First-principles data

3C-SiC (F-43m), Pt on C's site, charge +1, 1 unpaired electron; GGA-PBEsol (remark: from a small supercell, whose images affect the defect strongly; rough, as it relaxed to another structure than r2SCAN's; that move may be an artifact of one k-point; rough, as its distortion may be an artifact of one k-point); d(Pt–Si) for the 3 closest Si atoms: 2.23 angstrom; harmonic platinum–silicon stretch constant for the 3 closest silicon atoms: 15.5 eV/Å²; distance between Pt and its 4th closest Si neighbour: 2.25 angstrom; spring constant along the line from platinum to the 4th closest silicon atom: 14.3 eV/Å²